Ca2Be2SiN4 (P21), no spin by PBE => cell volume per atom 11 Å³ per atom
Bi₂B₄O₆Se₃ (P-3) by r2SCAN => cell volume per atom 18 Å³ per atom